Compound, Method, Remark, Result
cyclo[CCCHCHCHCH]* → CCHCHCHCHC* on Rh(111), rev-vdW-DF2, "this method missed its lab check; the barrier may be too low, as DFT didn't follow the whole path", activation energy from the adsorbed reactant 0.77 eV
the reaction HCO* → CH* + O* on Ir(211), optB88-vdW//rev-vdW-DF2, the same calculation in rev-vdW-DF2 missed its lab check, activation energy from the adsorbed reactant 1.12 eV
SiBr2(CH3)2* → SiBr(CH3)2* + Br* on Mo(110), rev-vdW-DF2, "this method missed its lab check; the barrier may be too low, as DFT didn't follow the whole path", activation energy from the adsorbed reactant 0.15 eV; transition-state energy referenced to the vapour-phase reactant -0.80 eV
SiCl* dissociation to Cl* + Si* over Si-terminated NbSi2(10-12), rev-vdW-DF2, this method missed its lab check, activation energy from the adsorbed reactant 0.69 eV